Calculated properties

| Crystal | System | Theory | Remark | Result |
|---|---|---|---|---|
| α-cristobalite SiO₂ (101) with silanol number αOH = 4.9 nm⁻² (single silanols) | C atom (in C10H16, which has no bond to the surface; bonded to 3 H and C; one of 5 alike) of reacted Sr(C5Me5)2 (split into C10H15Sr (on O) and C10H16 (with H from the slab, with no bond to the surface)), at a coverage of 0.61/nm² | r2SCAN on r2SCAN+rVV10 geometries | other products may be lower | Q_Bader of C (ground state) 0.05 e; C Bader charge (core-hole state, incl. hole charge) -1.10 e; adsorbate's uptake of Bader electrons in response to core ionisation (overstates the charge transfer) 0.05; full span of initial-state C 1s XPS shifts within the set of like atoms (highest − lowest) 0.30 eV |
| reaction C2H6* → 2 CH3* on Al-terminated D023-ZrAl3(110) | - | optB88-vdW//rev-vdW-DF2 | the same calculation in rev-vdW-DF2 missed its lab check | activation energy from the adsorbed reactant 2.60 eV; ETS relative to the gas-phase reactant 2.34 eV |